Calculated properties

| compound | space group | case | theory | remark | result |
|---|---|---|---|---|---|
| α-cristobalite SiO₂(101) surface with 4.9 NH₂/nm² | - | band of the N-H stretch of weakly hydrogen-bonded NH2 bonded to Hf and Si (one mode per cell) at the reacting site after the step N-H* + Hf(NEtMe)4 → N-Hf(NEtMe)3* + HNEtMe, slab model with a cell area of 1.6 nm² | GGA-PBEsol | not checked against measurements; one of several forms of this termination; the product may have lower forms; rough, from few k-points | infrared intensity (per cell, summed over both in-plane directions) 510 km/mol |
| CH₂ on unpassivated, bare Ir(111) | - | molecular adsorption, coverage 0.98 nm⁻² | r2SCAN+rVV10 | at best metastable, as a reacted form is lower in r2SCAN+rVV10 | net Bader charge on the adsorbate -0.22 e; work function change on adsorption -0.24 eV; magnitude of the adsorbate's Hirshfeld spin moment 0.00 μB |
| a-InGaZnO (In:Ga:Zn = 2:1:1) | - | O atom (bonded to 2 In and 2 Zn; 3.98 Å from the defect) at interstitial H (charge -1; as a hydroxyl; nearest metals In at 2.5 Å, In at 2.7 Å, Zn at 2.8 Å, Zn at 2.8 Å and In at 2.9 Å) | r²SCAN | such values missed their lab check; a learned potential made the glass; the structure isn't a minimum in HSE06; metals trap two of the electrons, and in HSE06 such forms are almost never as stable as charge +1; includes a lasting rearrangement of the glass | quadrupole coupling C_Q of ¹⁷O 1.54 MHz; field-gradient asymmetry η 0.69 |
| N interstitial at the (011) twin boundary of MnP-type NiSi | - | solute coverage 3.01 atoms/nm² | PBEsol + Landauer transport | the same calculation in r2SCAN missed its lab check on pure metals' clean boundaries; the solute changed the boundary's structure; may not be converged | specific resistance added to the clean boundary's 0.080 fΩ m²; specific resistance 1.86 fΩ m²; mean electron reflection probability 51.5 %; Landauer conductance per area 0.2765 ×10¹⁵ S/m² |
| XeF₂ on amorphous InGaZnO₄ with 6.9 OH/nm² | - | molecular adsorption, coverage 0.86 nm⁻² | r2SCAN+rVV10 | not checked against measurements; one small patch, and a learned potential made the glass; the surface is metastable, as it has a lower form; at best metastable, as a reacted form is lower in r2SCAN+rVV10 | adsorption energy (negative if bound) -0.74 eV |
| ruthenium metal (Ru) | P6₃/mmc, hexagonal | Cl–vacancy complex | RPBE on rescaled r2SCAN geometries | not checked against measurements; the small cell strains the interstitial, raising its energy | log10 of the vacancies per host atom needed to trap half of the Cl (100 °C) -77.8; log10 of the vacancies per host atom needed to trap half of the Cl (400 °C) -43.5; log10 of the vacancies per host atom needed to trap half of the Cl (800 °C) -27.6 |
| wet chemical oxidation of the Si-Si bond of SiH₂(SiH₃)-SiH₃ (Si cluster model) with aqueous H₂O₂ | - | explicit solvation by 3 extra waters, 1 molar etchant, oxidation in more than one elementary step | r2SCAN-D4/SMD//B3LYP-D4 | this method missed its lab check | Gibbs energy barrier at 25 °C (largest rise from the reactants or any minimum reached first) 95.1 kJ/mol; log10 of the Eyring rate per bond in s⁻¹ (25 °C, 1 mol/L of etchant) -3.9 |
| otherwise H-covered Si(001)-2×1 with unrebonded SB steps | - | reaction CH3* + H* → CH4(g) (recombinative desorption) at two neighbouring atoms of a step's edge (Ge-CH3 and Ge-H), 4.73 nm² cell | transition-state theory on HSE06-D3(BJ)//r2SCAN+rVV10 with a ωB97M-V cluster correction | r2SCAN+rVV10 missed its lab check on barriers; a spin crossing wasn't calculated; a state with two lone dangling bonds may have a lower, spin-polarized form | log10 of the rate constant of crossing the barrier in s⁻¹ (400 °C) -7.6; log10 of the rate constant of crossing the barrier in s⁻¹ (600 °C) -2.9; log10 of the rate constant of crossing the barrier in s⁻¹ (800 °C) 0.1; log10 of the rate constant of crossing the barrier in s⁻¹ (1000 °C) 2.1 |
| dangling bond on an In atom bonded to two P and one O, close to the interface of In-terminated InP(001) with Al₂O₃ | - | 0.5 Å into the InP from interface 1, the upper cation-terminated (001) face of InP against Al2O3, total charge +1, reaction: In-H + H on an anion → bare In + H2 | HSE | one path at one site in one model; an end point may not be fully relaxed; not checked against measurements | reaction energy (final less initial state) 0.27 eV |
| a-InGaZnO (In:Ga:Zn = 2:1:2) | - | O atom (bonded to 2 In, 1 Ga and 1 Zn at 2.00 to 2.18 Å), non-defective cell, melt-quench realization 4 | r²SCAN | such values missed their lab check; a learned potential made the glass | quadrupole coupling C_Q of ¹⁷O 2.80 MHz; field-gradient asymmetry η 0.52 |
| a-HfO₂ (6.7 OH/nm²) | - | reaction [C4H10O3P]H* + Hf(NEtMe)4 → [C4H10O3P]Hf(NEtMe)3* + HNEtMe (Hf(NEtMe)4 = tetrakis(ethylmethylamido)hafnium) at a full inhibitor layer of butylphosphonic acid (bound by BuPO3H2 + OH* → PC4H10O3* + H2O; 3.3 per nm²), 1.19 nm² supercell, gas pressure 10 Pa | transition-state theory on rev-vdW-DF2//r2SCAN+rVV10 | not checked against measurements; one patch of a glass that a learned potential made; with estimated vibrations | Arrhenius activation energy of desorption of the gaseous product (250 °C) 0.49 eV; log10 of the rate constant of desorption of the gaseous product in s⁻¹ (250 °C) 11.8 |
| silicon (Si) | - | Mnᵢ, charge +1, spin 2, about C3v symmetry, nucleus: Si with 4 Si at 2.34 to 2.41 Å and 1 Mn at 2.47 Å, 2.47 Å from the atom with the most spin, mean of 3 alike | HSE | the isotropic part lacks core polarization | isotropic ²⁹Si hyperfine coupling a 5.62 MHz; axial ²⁹Si hyperfine coupling b (A∥ = a + 2b) 1.09 MHz |
| a-Al₂O₃ (7.2 OH/nm²) | - | reaction C5H10F3OSi* + H* → C5H11F3OSi at a full inhibitor layer of (dimethylamino)dimethyl(3,3,3-trifluoropropyl)silane (bound by SiMe2(C2H4CF3)(NMe2) + H* → SiC5H10F3* + C2H7N; 1.8 per nm²), 1.11 nm² periodic slab model | transition-state theory on rev-vdW-DF2//r2SCAN+rVV10 | r2SCAN+rVV10 missed its lab check on layers' densities and losses; one patch of a glass that a learned potential made; the slab has a lower form | Arrhenius activation energy of the forward reaction (250 °C) 1.14 eV; log10 of the rate constant of the forward reaction in s⁻¹ (250 °C) 1.5; Arrhenius activation energy of desorption of the gaseous product (250 °C) 1.15 eV; log10 of the rate constant of desorption of the gaseous product in s⁻¹ (250 °C) 8.5 |
| gaseous GaHEt⁺ | - | singlet, cation of: ethylhydridogallium | ωB97X-D3(BJ) | - | zero-point energy 1.967 eV |
| two-step (AB) thermal ALD of Mo on single-crystal Mo(110), A = MoO₂I₂, B = CH₃CH₂OH | - | doses: 10 Pa for 2 s then 100 Pa for 10 s, with 5 s purges | a mean-field microkinetic model on rev-vdW-DF2 (worse than guessing on published processes) | this model missed its lab check; saturation is unsure, as dense layers rebuild the surface; no growth of Mo, with solid MoO2 favoured; that may be false, as this functional puts deposition too far uphill | net Mo growth per cycle (400 °C) 0.00 atoms/nm² |
| titanium tantalum nitride (TiTaN₂) | I4₁/amd, tetragonal | vacancy-mediated cobalt diffusion, ordered alloy, substitutional on the N site, paired with a N vacancy | RPBE on r2SCAN geometries | not checked against measurements; activation energies built on it missed their lab check | migration barrier (in all three dimensions) 2.23 eV; top of the highest hop in which the guest moves (above the lowest guest-vacancy pair) 1.88 eV |
| a-InGaZnO (In:Ga:Zn = 1:2:1) | - | O atom (bonded to 3 In and 1 Ga; 2.60 Å from the defect) at an O vacancy holding two H (charge 0; as two H on metals; the missing O was bonded to 3 In; nearest metals In at 2.1 Å, In at 2.1 Å, In at 2.1 Å, Ga at 3.2 Å and Zn at 3.7 Å) | r²SCAN | such values missed their lab check; a learned potential made the glass | quadrupole coupling C_Q of ¹⁷O -2.34 MHz; field-gradient asymmetry η 0.64 |
| (0001) surface of β-Si₃N₄ with NH₂ and NH coverages of 6.0 and 6.0 nm⁻² | - | N atom (in C4H14HfN3; bonded to 2 H and Hf; accepting an H bond from N) of the adsorbed product of the step N-Hf(NMe2)3* + NH3 → N-Hf(NH2)(NMe2)2* + HNMe2 (earlier: Hf(NMe2)4 binds at N-H and loses NMe2 as HNMe2), θ = 0.67 nm⁻² | HSE06 ΔSCF on r2SCAN+rVV10 geometries | not checked against measurements; the product may have lower forms | core-level N 1s binding-energy shift (relative to N bonded to 3 H in gaseous NH3) -4.34 eV |
| H_i near the m-ZrO₂(001)/a-SiO₂ interface | - | distance to interface 1 = 6.3 Å, in a-SiO₂, CN(O) = 1 at q = +1, CN(Si) = 1 at q = -1 | r²SCAN | one site in one model; shallow levels aren't counted; its depth differs with its charge | stable charge with the Fermi level at the VBM of monoclinic ZrO2 1 e; stable charge with the Fermi level at the CBM of monoclinic ZrO2 -1 e |
| wurtzite AlN with Zn on 6.25% of the cation sites and compensating vacancies on 2.08% of the N sites | - | stress-free, Al₄₅Zn₃N₄₇ SQS supercell, one configuration | HSE | - | static permittivity perpendicular to c (at fixed strain) 7.87; static permittivity along c (at fixed strain) 9.41 |
| gas-phase dissociative ionization e⁻ + AlH2(vinyl) → AlH(vinyl)⁺ + H + 2 e⁻ | - | - | ωB97M-V//ωB97X-D3(BJ) | not checked against measurements | thermochemical threshold energy at 0 K 10.19 eV |
| interstitial F at the coincidence interface of Si-terminated NiSi2(111) with Ti-terminated TiN(111) | - | 1 solute per 0.88 nm², 7:12 surface unit cell match, twist angle 10.9°, TiN strain -2.8% and -2.8% | RPBE | not checked against measurements; an idealized interface, with no sites tried inside the TiN | segregation energy from an interstitial site in bulk NiSi2 (negative if bound) (most stable site) -2.26 eV |
| interstitial H near the interface of SiO2 on 4H-SiC(1-100) | - | 0.9 Å into the amorphous SiO2 from interface 1, bonded to 1 O at charge +1, bonded to 1 O at charge -1, Fermi level at the VBM of 4H-SiC, against H2 molecules | HISS | one site in one model; the H stays a proton, with its electrons on the stack's own atoms; not checked against measurements | formation energy (charge 0) 0.34 eV; formation energy (charge -1) 2.43 eV |
| P at the Σ9 symmetric tilt grain boundary with [1-10] tilt axis and (221) habit plane in fcc Cu | - | on a Cu site at a distance of 1.6 Å from the grain boundary plane, 1 solute atom per 0.77 nm² of boundary | r²SCAN | this method missed its lab check | segregation energy from a substitutional site in bulk Cu (negative if bound) -0.21 eV |